Computed values

At the PET-OMAD-S+D3(BJ) (machine-learned potential) level, rocksalt zinc(II) oxide shows an energy relative to the wurtzite structure of 69.49 meV/atom.